[DFT-r2SCAN] GdMo2SiC (No. 63): TD-DFT optical penetration depth δp at λ = 30.4 nm = 13.0 nm, TD-DFT optical penetration depth δp at λ = 58.4 nm = 13.9 nm, 30.4 nm reflectivity calculated with time-dependent DFT = 1.21 %, 58.4 nm reflectivity calculated with time-dependent DFT = 7.8 %
[r2SCAN+rVV10] BiScS3 (No. 161): total (electronic + ionic) dielectric constant = 37.2
[DFT-HSE06] Sr5TaN5 (No. 57): calculated Eg^dir = 2.11 eV
[strained cells' levels (r2SCAN, without spin-orbit coupling)] CuCdGaS3 (No. 9), temperature: 600, bands: hse06, carriers: holes, doping: 19: deformation potential constant for holes = 1.1 eV
[G0W0@r2SCAN, before the exciton] MgZn4Se5 (P3m1): calculated fundamental gap from G0W0 without electron–hole interaction = 2.82 eV
[Boltzmann equation in the hybrid HSE06] Cr3BO6 (No. 62) (remark: without scattering by spins): anisotropy factor κ_lat(max)/κ_lat(min) at T = 300 K from the BTE with the HSE06 hybrid functional = 1.08, smallest principal value of the lattice thermal conductivity tensor at 300 K (HSE06) = 32.03 W m-1 K-1, orientationally averaged κph at T = 300 K from the BTE with HSE06 force constants = 33.51 W m-1 K-1
[DFT-r2SCAN] Sc2Cu5Al5 (P-6m2): E_form = -0.34 eV/atom
[DFT-r2SCAN] BaNiO3 (No. 221): maximum on-site magnetic moment = 1.04 μ_B, spontaneous magnetization = 0.28 T, magnitude of the spin polarisation of the Fermi-level density of states = 74 %, energetic preference for ferromagnetism over the lowest-lying alternative ordering = 42 meV per magnetic atom